Computed values

Formula & Space group & Case & Functional & r$_{min}$(Pt–P), charge state q = -1 [Å] & Magnitude of the Pt displacement from its lattice site for defect charge -1 [Å] & r$_{min}$(Pt–P), charge state q = -2 [Å] & Magnitude of the Pt displacement from its lattice site for defect charge -2 [Å] \\
\hline
ordered In$_{0.25}$Al$_{0.75}$P & P$\bar{4}$3m, cubic & indium-site platinum ($\mathrm{Pt_{In}}$), an ordered alloy & HSE & 2.35 & 0.16 & 2.36 & 0.01 \\